DFT results

Task: estimate the r²SCAN result for Li2WO6Te (space group P21/c, No. 14) (absolute temperature 300 K).
Answer: upper cut-off frequency enclosing 50% of the integrated spectral thermal conductivity κ(ω) for 100 nm grains 46 cm-1 and upper cut-off frequency enclosing 90% of the integrated spectral thermal conductivity κ(ω) for 100 nm grains 160 cm-1

Task: estimate the r²SCAN result for AgPd2Ca2 (space group Immm, No. 71).
Answer: ħω_max 28 meV

Task: estimate the r²SCAN result for Sn4Sr4O11 (space group P1, No. 1) (remark: signs depend on the cell's orientation).
Answer: piezoelectric charge constant (d31) 2.7 pC/N, piezoelectric charge constant (d32) -2.8 pC/N, piezoelectric charge constant (d33) 5.4 pC/N, piezoelectric charge constant (d34) 0.3 pC/N, piezoelectric charge constant (d35) 1.3 pC/N and piezoelectric charge constant (d36) -17.6 pC/N

Measurements on LiFePO4 (Pnma) find a density of 3.44 g/cm³.
Q: What does r2SCAN+U give for lithium ferrophosphate (space group Cmcm, No. 63)?
A: The distance to the convex hull is 12 meV atom⁻¹ and the density is 3.70 g/cm3.

Task: estimate the r2SCAN+rVV10 result for Cs3SbSe3 (space group P213).
Answer: frequency of the highest phonon mode 220 cm-1, average phonon frequency ⟨ω⟩ 86 cm-1, Debye temperature θD from the average phonon frequency 165 K, maximum phonon gap 75 cm-1, zero-point energy 16.0 meV atom⁻¹ and specific heat capacity at constant volume cV (T = 298 K) 0.226 J/(g K)

Task: estimate the r²SCAN result for zircon-type ytterbium arsenate.
Answer: formation energy per atom -2.40 eV atom⁻¹

Q: What does r²SCAN give for WIrO6 (space group P21/c, No. 14)?
A: The average phonon frequency ⟨ω⟩ is 393 cm-1, the Debye temperature θD from the average phonon frequency is 753 K, the maximum phonon gap is 162 cm-1, the zero-point energy is 73.0 meV atom⁻¹ and the specific heat capacity at constant volume cV (T = 298 K) is 0.310 J/(g K).

Q: What does r²SCAN give for InCa3Na3P4 (space group P63mc, No. 186)?
A: The specific heat capacity at constant volume cV (T = 298 K) is 0.599 J/(g K).

Task: estimate the r2SCAN+rVV10 result for C2H7N4NaO2 (space group Pnma) (remark: has imaginary modes; without LO-TO splitting).
Answer: ω_max(Γ) 3577 cm-1

Q: What does r²SCAN give for WCa2SrN4 (space group Pmn21, No. 31)?
A: The C44 is 42.5 GPa, the C55 is 52.8 GPa and the C66 is 28.6 GPa.

Task: estimate the r²SCAN result for Ta7AlN8 (space group Fm-3m, No. 225) (remark: has imaginary modes).
Answer: lowest phonon frequency ω_min (imaginary shown as negative) -160 cm-1 and frequency of the highest phonon mode 640 cm-1

Task: estimate the r2SCAN+rVV10 and r2SCAN result for Bi4Sb2S9 (space group C2/c, No. 15).
Answer: Fröhlich polaron constant α of conduction electrons 0.920, binding energy of the electron polaron 26 meV, polaron mass for electrons 0.34 m₀, hole Fröhlich parameter αh 1.66, E_bind of the hole polaron 46 meV and averaged LO-phonon energy ELO 27 meV

Task: estimate the r²SCAN result for Ti4SiN3 (space group P63/mmc) (at 300 K).
Answer: cubic force at classical thermal amplitudes (% of harmonic) 14, four-phonon percentage of the total scattering rate of heat-carrying phonons 4 and percentage of lattice thermal conductivity from wave-like tunnelling 2

Task: estimate the r²SCAN result for Sc2Se3 (space group Fddd).
Answer: specific heat capacity at 300 K 0.365 J/(g K)

Q: What does r²SCAN give for SnNiU (space group F-43m, No. 216)?
A: The formation energy per atom is -0.37 eV atom⁻¹.

Q: What does r2SCAN+U give for Cr2CaBa2O6 (space group I4/mmm, No. 139) (absolute temperature 600 K)?
A: The upper cut-off frequency enclosing 50% of the integrated spectral thermal conductivity κ(ω) for 100 nm grains is 81 cm-1 and the upper cut-off frequency enclosing 90% of the integrated spectral thermal conductivity κ(ω) for 100 nm grains is 334 cm-1.